Simulation summary

Q: What does HISS give for a near-interface O vacancy in interface model 3 of SiO2 on Si(001) (2.7 Å deep in the a-SiO2 layer measured from interface 1, bonded to 2 Si) (remark: one site in one model; one charge is only metastable; not converged with the cell's size; the same calculation in HSE06 missed its lab check)?
A: The trap energy ET − EV for the +2/0 transition, referenced to the Si valence band is -1.54 eV.

Task: estimate the DFT-r2SCAN result for interstitial H near the Si4O5N2/Si(001) interface (on the a-Si4O5N2 side, 1.9 Å from interface 2, bonds: 1 N at charge +1, 1 Si at charge -1) (remark: one site in one model; a metastable level in HSE06; its depth differs with its charge; the same calculation in HSE06 missed its lab check).
Answer: trap energy ET − EV for the 0/-1 transition, referenced to the Si valence band 0.54 eV